DFT results

WS3 in P-42_1m
functional: DFT-PBEsol
heat of formation: -0.03 eV atom⁻¹

ErCoSb2 in Cmcm
functional: DFT-PBE
heat of formation: -0.44 eV atom⁻¹

W2MoSi6 in C222
functional: DFT (LDA)
heat of formation: -0.43 eV atom⁻¹

Zr3TiN2 in Imma, chemically ordered, Ima2
functional: WC
remark: doubtful: it includes the strain energy of another functional's geometry
heat of formation: -1.37 eV atom⁻¹

BaPb3Al2Bi2O12 in I4mm
functional: SevenNet-0 (machine-learned potential)
heat of formation: -1.61 eV atom⁻¹

Ti4Ge3C in P-43m
functional: DFT (LDA)
heat of formation: 0.25 eV atom⁻¹

GeNbCSn in Pmm2
functional: optB88-vdW
heat of formation: 0.56 eV atom⁻¹

W2Mo2S3Se5 in P3m1
functional: DFT (LDA)
remark: doubtful: it includes the strain energy of another functional's geometry
heat of formation: -0.81 eV atom⁻¹

Y2MnIr2Al9 in Cmcm
functional: DFT-PBE
heat of formation: -0.69 eV atom⁻¹

MoNb2CN2 in P3m1
functional: PET-OMAD-S (machine-learned potential)
heat of formation: -0.73 eV atom⁻¹

Ti3Ta3C4Si2 in P3m1
functional: DFT-PBEsol
heat of formation: -0.78 eV atom⁻¹

Nb3Mo3CuAl in R3
functional: MACE-MPA-0 (machine-learned potential)
heat of formation: -0.10 eV atom⁻¹

Zn2Ge in Fd-3m
functional: DFT-PBEsol
heat of formation: 0.18 eV atom⁻¹

HfTiS4 in Pc
functional: DFT-PBE
heat of formation: -1.29 eV atom⁻¹

BaCaYBiO6 in F-43m
functional: DFT-PBE
heat of formation: -2.31 eV atom⁻¹

SnCSi2O8 in Imm2
functional: DFT-PBEsol
heat of formation: -1.81 eV atom⁻¹

CsRbPt3S4 in Cmmm
functional: LAK
remark: doubtful: it includes the strain energy of another functional's geometry
heat of formation: -0.97 eV atom⁻¹

CeAgSn in P6_3mc
functional: DFT-PBEsol
heat of formation: -0.48 eV atom⁻¹

ZrGeSi2O8 in Pm
functional: DFT-PBE
heat of formation: -2.40 eV atom⁻¹

KAgSiF6 in F-43m
functional: DFT-PBEsol
remark: doubtful: it includes the strain energy of another functional's geometry
heat of formation: -2.70 eV atom⁻¹

Fe4CoNi in Pm
functional: DFT-PBE
remark: doubtful: it includes the strain energy of another functional's geometry
heat of formation: 0.01 eV atom⁻¹

willemite-II Si3N4
functional: rSCAN
remark: doubtful: it includes the strain energy of another functional's geometry
heat of formation: -1.24 eV atom⁻¹
experiment: Si3N4 (β, P63): formation enthalpy -852 kJ/mol

AlGaMgO4 in R3m
functional: WC
remark: doubtful: it includes the strain energy of another functional's geometry
heat of formation: -2.47 eV atom⁻¹

MgAl3B8 in C2/m
functional: PET-OMat-S (machine-learned potential)
heat of formation: -0.07 eV atom⁻¹

In4Ga2As3Sb3 in P3m1
functional: PET-MAD-S 1.6 (machine-learned potential)
heat of formation: -0.25 eV atom⁻¹

Ga2Ge4O11 in P-1
functional: PBEsol+D3(BJ)
remark: doubtful: it includes the strain energy of another functional's geometry
heat of formation: -1.66 eV atom⁻¹

AuCu5Sn6 in P-3m1
functional: r2SCAN+rVV10
remark: doubtful: it includes the strain energy of another functional's geometry
heat of formation: -0.05 eV atom⁻¹

LaCu2Si in R-3m
functional: SCAN
remark: doubtful: it includes the strain energy of another functional's geometry
heat of formation: -0.43 eV atom⁻¹

WSi2C3 in P3m1
functional: DFT-PBEsol
remark: doubtful: it includes the strain energy of another functional's geometry
heat of formation: 0.05 eV atom⁻¹

Li2La2PbSi2 in Cmc21
functional: DFT-PBEsol
heat of formation: -0.53 eV atom⁻¹

Hf3GeO8 in Cmmm
functional: SCAN
remark: doubtful: it includes the strain energy of another functional's geometry
heat of formation: -3.12 eV atom⁻¹

Bi2RuFeO6 in R3
functional: DFT-PBE
remark: doubtful: it includes the strain energy of another functional's geometry
heat of formation: -1.02 eV atom⁻¹